A C atom (bonded to 2 H and 2 C; one of 5 alike) of intact adsorbed (1,5-cyclooctadiene)(ethylcyclopentadienyl)iridium on pristine iridium (111) substrate (adsorbed at a surface density of 0.63 × 10¹⁴ per cm²) was studied in RPBE ΔSCF on r2SCAN+rVV10 geometries (remark: not checked against measurements; partly dissociated, with a bond stretched by over 18%), where its core-level C 1s binding-energy shift (relative to C bonded to 2 H and 2 C in gaseous Ir(EtCp)(cod), a mean over 5 such atoms, after adding the adsorbate-free surface's work function) equals -0.48 eV.
A C atom (in C9H21O3Ti; bonded to 3 H and C; one of 6 alike) of the adsorbed product of the step O-H* + Ti(OiPr)4 → O-Ti(OiPr)3* + iPrOH on HfO$_2$(-111) (monoclinic, hydroxylated, 2.3 terminal OH + 2.3 bridging OH + 2.3 H$_2$O per nm²) (adsorbed at a surface density of 0.76 × 10¹⁴ per cm²) was studied in HSE06 ΔSCF on r2SCAN+rVV10 geometries (remark: not checked against measurements; the product may have lower forms), where its core-level C 1s binding-energy shift (relative to C bonded to 3 H and C in gaseous Ti(OiPr)4) equals -0.55 eV.
Within PBEsol ΔSCF on r2SCAN+rVV10 geometries, a C atom (bonded to 3 H and O; one of 5 alike) of intact adsorbed Ta(OMe)5 on (101) face of alpha-cristobalite SiO$_2$ carrying 4.9 hydroxyls per square nanometre as single silanols (adsorbed at a surface density of 0.61 × 10¹⁴ per cm²) (remark: not checked against measurements) is found to have a core-level C 1s binding-energy shift (relative to C bonded to 3 H and O in gaseous Ta(OMe)5) of -0.27 eV.
Within r2SCAN ΔSCF on r2SCAN+rVV10 geometries, a C atom (bonded to 3 H and C; 1.8 Å above the adsorbate-free surface's top heavy atom) of intact adsorbed acetylacetone (enol) on hydroxylated (0001) surface of α-Al$_2$O$_3$ with OH coverages of 5.1 nm⁻² (terminal) and 5.1 nm⁻² (bridging) (adsorbed at a surface density of 0.73 × 10¹⁴ per cm²) (remark: not checked against measurements; a bond of the surface opens) is found to have a C 1s binding energy shift relative to C bonded to 3 H and C in gas-phase Hacac (1.50 Å from its heavy neighbor) of 0.46 eV, an initial-state part of the C 1s shift (relative to C bonded to 3 H and C in gaseous Hacac, 1.50 Å from its heavy neighbour) of 1.35 eV and a final-state (screening) part of the C 1s shift (relative to C bonded to 3 H and C in gaseous Hacac, 1.50 Å from its heavy neighbour) of -0.89 eV.
A C atom (in C2H6N; bonded to 3 H and N; one of 2 alike) of reacted ZrCp(NMe2)3 (split into C9H17FN2Zr (with F from the slab, on F) and C2H6N (on Si)) on Si(100)-(2×1), with one F on each dimer atom (coverage 0.85 per nm²) was studied in PBEsol ΔSCF on r2SCAN+rVV10 geometries (remark: not checked against measurements; other products may be lower), where its C 1s binding energy shift with respect to C bound to 3 H and one N in gas-phase CpZr(NMe2)3 equals 0.15 eV.
A C atom (bonded to 2 C and Si, and to Mo of the surface) of intact adsorbed SiPh(OMe)3 on pristine molybdenum (110) substrate (adsorbed at a surface density of 0.65 × 10¹⁴ per cm²) was studied in r2SCAN ΔSCF on r2SCAN+rVV10 geometries (remark: not checked against measurements), where its core-level C 1s binding-energy shift (relative to C bonded to 2 C and Si in gaseous SiPh(OMe)3, after adding the adsorbate-free surface's work function) equals -0.99 eV, its initial-state part of the C 1s shift (relative to C bonded to 2 C and Si in gaseous SiPh(OMe)3, after adding the adsorbate-free surface's work function) equals 1.57 eV and its final-state (screening) part of the C 1s shift (relative to C bonded to 2 C and Si in gaseous SiPh(OMe)3, after adding the adsorbate-free surface's work function) equals -2.56 eV.
Within PBEsol ΔSCF on r2SCAN+rVV10 geometries, a C atom (bonded to 2 H, N and C; C-N 1.52 Å, C-C 1.52 Å; one of 3 alike) of intact adsorbed SiH2(NEt2)2 on adsorbate-free β-Si$_3$N$_4$(0001) (adsorbed at a surface density of 0.67 × 10¹⁴ per cm²) (remark: not checked against measurements; the surface is metastable, as it has a lower form; partly dissociated, with a bond stretched by over 18%; at best metastable, as a reacted form is lower) is found to have a C 1s CLS relative to the free SiH2(NEt2)2 molecule, C bound to 2 H, N and C of 0.29 eV.
Within HSE06 ΔSCF on r2SCAN+rVV10 geometries, a C atom (in C5H5Zr; bonded to H, 2 C and Zr; one of 5 alike) of the adsorbed product of the step O-H* + (O)2Zr(C5H5)(NMe2)* → (O)3Zr(C5H5)* + HNMe2 (earlier: ZrCp(NMe2)3 binds at O-H and loses NMe2 as HNMe2, then the grafted group loses NMe2 as HNMe2 to another O-H) on hydroxyl-covered monoclinic ZrO$_2$(-111) with a bridging OH density of 4.5 × 10¹⁴ cm⁻² (adsorbed at a surface density of 0.75 × 10¹⁴ per cm²) (remark: not checked against measurements; the product may have lower forms) is found to have a C 1s ΔBE relative to C bonded to H, 2 C and Zr in gaseous CpZr(NMe2)3 of -0.26 eV.
A C atom (bonded to H, 2 C and Co, and to Ni of the surface) of intact adsorbed CoCp2 on bare, unpassivated NiSi(010) (space group No. 62, Pnma setting, b shortest) (adsorbed at a surface density of 0.89 × 10¹⁴ per cm²) was studied in PBEsol ΔSCF on r2SCAN+rVV10 geometries (remark: not checked against measurements; the thin slab distorts; the surface is metastable, as it has a lower form; partly dissociated, with a bond stretched by over 18%; a bond of the surface opens), where its XPS chemical shift of C 1s vs. C bonded to 4 H in CH$_4$(g) (adsorbate-free surface work function added) equals -1.36 eV.
Within PBEsol ΔSCF on r2SCAN+rVV10 geometries, a C atom (in C2H6N; bonded to 3 H and N; one of 2 alike) of reacted Ta(NMe2)5 (split into C8H24N4Ta (on Al and N) and C2H6N (on Al)) on clean (10-10) surface of AlN (adsorbed at a surface density of 0.59 × 10¹⁴ per cm²) (remark: not checked against measurements; other products may be lower) is found to have a shift of the C 1s binding energy relative to C bonded to 3 H and N in gaseous Ta(NMe2)5 of -0.54 eV.
Within RPBE ΔSCF on r2SCAN+rVV10 geometries, a C atom (in C6H5CoO; bonded to H, 2 C and Co; one of 5 alike) of the adsorbed product of the step CoCp(CO)2 → Co(C5H5)(CO)* + CO* on pristine copper (111) substrate (adsorbed at a surface density of 1.14 × 10¹⁴ per cm²) (remark: not checked against measurements; not fully relaxed in its magnetic state; the product may have lower forms) is found to have a core-level C 1s binding-energy shift (relative to C bonded to H, 2 C and Co in gaseous CoCp(CO)2, after adding the adsorbate-free surface's work function) of -1.89 eV.
A C atom (in C2H6N; bonded to 3 H and N; C-N 1.45 Å) of the adsorbed product of the step Hf(NMe2)4 → Hf(NMe2)3* + NMe2* on clean (10-10) surface of wurtzite ZnO (adsorbed at a surface density of 0.75 × 10¹⁴ per cm²) was studied in PBEsol ΔSCF on r2SCAN+rVV10 geometries (remark: not checked against measurements; the product may have lower forms), where its C 1s binding-energy shift relative to gas-phase Hf(NMe2)4 (C bonded to 3 H and N), averaged over 8 atoms of this kind equals -0.98 eV.
A C atom (bonded to 3 H and C, and to Ru of the surface) of intact adsorbed Ru(acac)3 on bare Ru(0001) (coverage 0.63 per nm²) was studied in RPBE ΔSCF on r2SCAN+rVV10 geometries (remark: not checked against measurements; partly dissociated, with a bond stretched by over 18%), where its XPS chemical shift of C 1s vs. C bonded to 4 H in CH$_4$(g) (adsorbate-free surface work function added) equals -1.07 eV.
A C atom (bonded to H, C and N; C-C 1.36 Å, C-N 1.38 Å) of intact adsorbed pyrrole on Ge(100)-p(2×2) (clean, buckled dimers) (adsorbed at a surface density of 0.78 × 10¹⁴ per cm²) was studied in HSE06 ΔSCF on r2SCAN+rVV10 geometries (remark: not checked against measurements; less sure, as electrons probably drifted into a level that the hole pulls down), where its core-level C 1s binding-energy shift (relative to C bonded to H, N and C in gaseous pyrrole) equals -0.39 eV.
A C atom (bonded to 3 Si at 1.88 to 1.90 Å and 1 P at 1.89 Å; bonded to the added P; 1.3 Å into the 4H-SiC from the interface at the Si face (0001) of 4H-SiC) at a C dangling bond (backed by three C, a C on a Si site of the top layer) with P in place of the C (charge 0; 0.6 Å into the 4H-SiC from the interface at the Si face (0001) of 4H-SiC) in a stack of SiO$_2$/4H-SiC (polar faces, model 4) was studied in r2SCAN ΔSCF on HSE06 geometries (remark: atoms' shifts narrowly missed their lab check; one small model of the interface), where its C 1s BE shift (reference: mean peak position inside defect-free 4H-SiC) equals 0.34 eV.
Within HSE06 ΔSCF on r2SCAN+rVV10 geometries, a C atom (in C2H6N; bonded to 3 H and N; one of 2 alike) of the adsorbed product of the step Hf(NMe2)4 → Hf(NMe2)3* + NMe2* on pristine anatase TiO$_2$(101) (adsorbed at a surface density of 0.86 × 10¹⁴ per cm²) (remark: not checked against measurements; the product may have lower forms) is found to have a C 1s binding-energy shift relative to gas-phase Hf(NMe2)4 (C bonded to 3 H and N), averaged over 8 atoms of this kind of -0.42 eV.
Within r2SCAN ΔSCF on r2SCAN+rVV10 geometries, a C atom (in C4H10AlO; bonded to 3 H and C; one of 2 alike) of the adsorbed product of the step O-H* + AlMe2(OiPr) → O-AlMe(OiPr)* + CH4 on OH-terminated β-Ga$_2$O$_3$(010) with 5.8 terminal and 5.8 bridging hydroxyls per nm² (adsorbed at a surface density of 0.73 × 10¹⁴ per cm²) (remark: not checked against measurements; the product may have lower forms) is found to have a ΔE$_B$(C 1s) vs. C bonded to 3 H and C in AlMe2(OiPr)(g) of -0.59 eV, an initial-state part of the C 1s shift (relative to C bonded to 3 H and C in gaseous AlMe2(OiPr)) of 0.50 eV and a ΔBE_fs(C 1s) relative to C bonded to 3 H and C in gas-phase AlMe2(OiPr) of -1.09 eV.
Within PBEsol ΔSCF on r2SCAN+rVV10 geometries, a C atom (in C6H14NSi; bonded to 3 H and C; one of 4 alike) of reacted SiH3(NiPr2) (split into C6H14NSi (on Rh) and 3 × H (on Rh)) on pristine rhodium (111) substrate (adsorbed at a surface density of 1.01 × 10¹⁴ per cm²) (remark: not checked against measurements; other products may be lower; the hole is probably overscreened in this small cell; a charge-transfer final state, so the main line may lie higher) is found to have a vacuum-referenced C 1s binding-energy shift (work function of the adsorbate-free surface added) vs. gas-phase SiH$_3$(NiPr$_2$) (C bonded to 3 H and C) of -0.52 eV.